First-principles data

| Compound | Space group | Method | Result | measured |
|---|---|---|---|---|
| BST 50/50 (BaSrTi2O6) | R3m | r2SCAN meta-GGA | mass per unit volume 5.54 g/cm3; formation energy with respect to competing phases 8 meV/atom; crystal binding energy relative to isolated atoms 6.45 eV/atom | - |
| Li8MgGe | P4/m | DFT (PBE) | mass per unit volume 1.40 g/cm3; formation energy with respect to competing phases 23 meV/atom; crystal binding energy relative to isolated atoms 1.96 eV/atom; DOS at EF 0.41 per eV per atom | - |
| strontium monosilicide (SrSi) | Pnma | r2SCAN meta-GGA | mass per unit volume 3.48 g/cm3; formation energy with respect to competing phases 9 meV/atom; crystal binding energy relative to isolated atoms 3.77 eV/atom; DOS at EF 0.21 per eV per atom | SrSi (CrB type (CaSi isotype), Cmcm): density = 3.47 g/cm³ (single crystal, X-ray density) |
| LuRuCdH6 | F-43m | r2SCAN meta-GGA | mass per unit volume 8.09 g/cm3; formation energy with respect to competing phases 19 meV/atom; crystal binding energy relative to isolated atoms 3.14 eV/atom; DOS at EF 0.43 per eV per atom | - |
| Ca3La3Cr2N7 | R3 | r2SCAN meta-GGA | mass per unit volume 5.29 g/cm3; formation energy with respect to competing phases 16 meV/atom; crystal binding energy relative to isolated atoms 5.13 eV/atom | - |
| CsMnFeF6 | P4_1 | r2SCAN meta-GGA | mass per unit volume 4.10 g/cm3; formation energy with respect to competing phases -9 meV/atom; crystal binding energy relative to isolated atoms 4.42 eV/atom | - |
| NaOH·4H2O | Amm2 | r2SCAN+rVV10 | mass per unit volume 1.51 g/cm3; formation energy with respect to competing phases 37 meV/atom; crystal binding energy relative to isolated atoms 3.56 eV/atom | - |
| Yb3TlC | Pm-3m | r2SCAN meta-GGA | mass per unit volume 10.48 g/cm3; formation energy with respect to competing phases 38 meV/atom; crystal binding energy relative to isolated atoms 3.49 eV/atom; DOS at EF 2.25 per eV per atom | - |
| aluminum orthotantalate (AlTaO4) | C2/m | r2SCAN meta-GGA | mass per unit volume 6.41 g/cm3; formation energy with respect to competing phases 10 meV/atom; crystal binding energy relative to isolated atoms 7.00 eV/atom | AlTaO4 (alumotantite, Pbcn): density = 7.47 g/cm³ |
| CaRu4P4 | Cmmm | r2SCAN+rVV10 | mass per unit volume 6.26 g/cm3; formation energy with respect to competing phases 87 meV/atom; crystal binding energy relative to isolated atoms 5.56 eV/atom; DOS at EF 0.48 per eV per atom | - |
| ScV2Ga4 | I4/mmm | r2SCAN meta-GGA | mass per unit volume 6.60 g/cm3; DOS at EF 0.43 per eV per atom | - |
| Zn2(OH)4·3H2O | C2 | r2SCAN+rVV10 | mass per unit volume 2.82 g/cm3; formation energy with respect to competing phases 34 meV/atom; crystal binding energy relative to isolated atoms 3.62 eV/atom | - |